DFT results

Task: estimate the r²SCAN result for a (101)-oriented CeAg2Ge2 surface (I4/mmm) (terminated by half a layer of Ce, with Ag beneath).
Answer: sphere-integrated magnetisation of the outermost cerium atoms 1.08 Bohr magnetons

Task: estimate the r²SCAN+U result for a (011)-oriented NiC2O4 surface (P2_1/c) (O-terminated, with O and C beneath).
Answer: sphere-integrated magnetisation of the outermost nickel atoms 1.69 Bohr magnetons

Q: What does r²SCAN give for a (100)-oriented Bi2NiO6 surface (P4_2/mnm) (terminated by 3 O, with Bi2Ni beneath)?
A: The sphere-integrated magnetisation of the outermost nickel atoms is 0.88 Bohr magnetons.

Q: What does r²SCAN give for a (10-1)-oriented SrLa2IrO6 surface (P2_1/c) (O-terminated, with O and O beneath)?
A: The sphere-integrated magnetisation of the outermost iridium atoms is 0.42 Bohr magnetons.

Q: What does r²SCAN+U give for the (110) surface of MnSb2O4 (P42/mbc) (ending in O over Sb and O)?
A: The sphere-integrated magnetisation of the outermost manganese atoms is 4.16 Bohr magnetons.

Task: estimate the r²SCAN+U result for a (010)-oriented Ba2CoSi2O7 surface (C2/c) (terminated by 2 Ba, with 2 O beneath).
Answer: sphere-integrated magnetisation of the outermost cobalt atoms 2.52 Bohr magnetons

Task: estimate the r²SCAN result for a (101)-oriented Y5ScMg4 surface (P4/mmm) (YMg-terminated, with YMg and YSc beneath).
Answer: sphere-integrated magnetisation of the outermost scandium atoms 0.21 Bohr magnetons

Task: estimate the r²SCAN+U result for the (100) face of PbCrO(BO3) (Pnma) (terminated by O (out of 3 O), with B, 2 O (out of 3 O) and O beneath).
Answer: sphere-integrated magnetisation of the outermost chromium atoms 2.34 Bohr magnetons

Q: What does r²SCAN give for the (111) surface of MnRh (Pm-3m) (ending in half a plane of Rh over Mn)?
A: The sphere-integrated magnetisation of the outermost manganese atoms is 4.11 Bohr magnetons.

Task: estimate the r²SCAN result for a (0001)-oriented NiPt2O6 surface (P-31m) (terminated by half a layer of Ni, with 3 O beneath).
Answer: sphere-integrated magnetisation of the outermost nickel atoms 1.49 Bohr magnetons

Task: estimate the r²SCAN result for a (001)-oriented MnFe4B2P surface (I4/mcm) (terminated by half a layer of P, with 2 Fe beneath).
Answer: sphere-integrated magnetisation of the outermost iron atoms 2.24 Bohr magnetons and sphere-integrated magnetisation of the outermost manganese atoms 2.55 Bohr magnetons

Q: What does r²SCAN+rVV10 give for a (001)-oriented C9H4MnN2O4 surface (P2_1/c) (terminated by H (out of CH2), with N (out of NH), C, H (out of NH), C, N, CH (out of CH2) and C beneath)?
A: The sphere-integrated magnetisation of the outermost manganese atoms is 4.03 Bohr magnetons.

Q: What does r²SCAN+U give for a (1-10)-oriented Ni9O10 surface (P-1) (O-terminated, with Ni, O, Ni and O beneath)?
A: The sphere-integrated magnetisation of the outermost nickel atoms is 1.25 Bohr magnetons.

Task: estimate the r²SCAN result for a (100)-oriented UMoC2 surface (Pnma) (UMo-terminated, with C beneath).
Answer: sphere-integrated magnetisation of the outermost uranium atoms 1.81 Bohr magnetons

Task: estimate the r²SCAN result for a (0001)-oriented chi-WCo3 surface (WCo3-terminated, with WCo3 beneath).
Answer: sphere-integrated magnetisation of the outermost cobalt atoms 1.42 Bohr magnetons

Task: estimate the r²SCAN+rVV10 result for a (110)-oriented C4H8Cl2NpO3 surface (C2/c) (terminated by H (out of HC), with H, C, half a layer of H, half a layer of C, half a layer of H, C, O, C (out of HC) and O beneath).
Answer: sphere-integrated magnetisation of the outermost neptunium atoms 0.79 Bohr magnetons

Task: estimate the r²SCAN+U result for the (210) surface of NiHfF6 (Fm-3m) (ending in F (out of NiHfF4) over half a plane of F, NiHfF3 (out of NiHfF4) and 2 F).
Answer: sphere-integrated magnetisation of the outermost nickel atoms 1.70 Bohr magnetons

Task: estimate the r²SCAN result for a (101)-oriented ZnMnCrS4 surface (Imma) (terminated by half a layer of Mn, with Zn beneath).
Answer: sphere-integrated magnetisation of the outermost manganese atoms 4.11 Bohr magnetons and sphere-integrated magnetisation of the outermost chromium atoms 2.75 Bohr magnetons

Q: What does r²SCAN give for a (10-1)-oriented α-Cu(IO3)2 surface (terminated by O (out of IO), with O, I (out of IO) and IO beneath)?
A: The sphere-integrated magnetisation of the outermost copper atoms is 0.68 Bohr magnetons.

Task: estimate the r²SCAN+U result for a (101)-oriented CaNiP2O7 surface (P-1) (terminated by 2 O, with Ni beneath).
Answer: sphere-integrated magnetisation of the outermost nickel atoms 1.68 Bohr magnetons

Task: estimate the r²SCAN result for the (110) surface of CePdGa3 (Cmcm) (ending in Ga over 2 Ga).
Answer: sphere-integrated magnetisation of the outermost cerium atoms 1.02 Bohr magnetons

Q: What does r²SCAN give for a (010)-oriented Cs3Yb(SO4)3 surface (Cc) (terminated by Cs (out of CsO), with O (out of CsO) and Cs beneath)?
A: The sphere-integrated magnetisation of the outermost ytterbium atoms is 0.93 Bohr magnetons.

Q: What does r²SCAN+U give for a (010)-oriented YWO4 surface (Cmmm) (O-terminated, with YWO2 beneath)?
A: The sphere-integrated magnetisation of the outermost tungsten atoms is 0.45 Bohr magnetons.

Task: estimate the r²SCAN result for a (111)-oriented Mn2Al3 surface (P4_132) (terminated by half a layer of Al, with 3 Al and 3 Mn beneath).
Answer: sphere-integrated magnetisation of the outermost manganese atoms 3.46 Bohr magnetons

Task: estimate the r²SCAN+U result for a (0001)-oriented kutnohorite CaMn(CO3)2 surface (terminated by half a layer of Mn, with CO3 beneath).
Answer: sphere-integrated magnetisation of the outermost manganese atoms 4.01 Bohr magnetons

Q: What does r²SCAN give for a (10-1)-oriented double perovskite Sr2LuIrO6 surface (O-terminated, with O and O beneath)?
A: The sphere-integrated magnetisation of the outermost iridium atoms is 0.73 Bohr magnetons.

Q: What does r²SCAN give for a (111)-oriented L12 Fe3Ga surface (Fe3Ga-terminated, with Fe3Ga beneath)?
A: The sphere-integrated magnetisation of the outermost iron atoms is 2.84 Bohr magnetons.

Task: estimate the r²SCAN+U result for a (111)-oriented TiBO3 surface (C2/c) (O-terminated, with TiBO beneath).
Answer: sphere-integrated magnetisation of the outermost titanium atoms 0.70 Bohr magnetons

Task: estimate the r²SCAN result for the (0001) surface of BaRhRuO6 (P312) (ending in half a plane of Ba over 3 O).
Answer: sphere-integrated magnetisation of the outermost rhodium atoms 0.47 Bohr magnetons and sphere-integrated magnetisation of the outermost ruthenium atoms 1.02 Bohr magnetons

Q: What does r²SCAN+rVV10 give for a (100)-oriented C15H12CoN6O3 surface (P-1) (terminated by N (out of CNH2), with N, C (out of C3NH), C, C, 2 C, H, C2NH (out of C3NH), C, C, NH, CH2 (out of CNH2) and H beneath)?
A: The sphere-integrated magnetisation of the outermost cobalt atoms is 2.56 Bohr magnetons.

Q: What does r²SCAN give for a (100)-oriented Ni5Pt2 surface (C2/m) (terminated by half a layer of Ni, with Ni and Ni beneath)?
A: The sphere-integrated magnetisation of the outermost nickel atoms is 1.01 Bohr magnetons and the sphere-integrated magnetisation of the outermost platinum atoms is 0.34 Bohr magnetons.

Task: estimate the r²SCAN result for the (010) surface of CuAl2Si2O7F2 (Pnma) (ending in F over Al).
Answer: sphere-integrated magnetisation of the outermost copper atoms 0.70 Bohr magnetons